Computed values

Task: estimate the PBEsol result for the scandium tantalum niobium selenide Sc₂TaNbSe₆ (space group R3, rhombohedral) (biaxial ε∥ = +3%, (0001) plane).
Answer: near-Fermi-level density of states (DOS, window half-width ≈ 0.2 eV) 0.579 states/eV per atom